Formula & Symmetry & System & Method & Remark & Atomic volume [Å³/atom] \\
\hline
In3GaP3As & #160 & - & MACE-MPA-0+D3(BJ) (machine-learned potential) & - & 25 \\
Sc3InN4 & #12 & (001) plane strained biaxially by +2% & DFT (PBEsol) & - & 12 \\
Bi4As & #139 & - & MACE-MPA-0 (machine-learned potential) & doubtful: it relaxed to a cell whose proportions differ from the given one's by over 8% & 29 \\
SrCaTi2O6 & #121 & (001) plane strained biaxially by -1.2% & DFT (PBEsol) & - & 11 \\
OsFeNi6 & #12 & (001) plane strained biaxially by -1.5% & DFT (PBE) & - & 11 \\
InB6Sb7 & #160 & - & PET-OMat-S (machine-learned potential) & - & 21 \\
TiNiSi4 & F222 & at 10 GPa & PET-OMat-S (machine-learned potential) & - & 12 \\
KNbS3 & R3m & - & MACE-MPA-0 (machine-learned potential) & - & 24 \\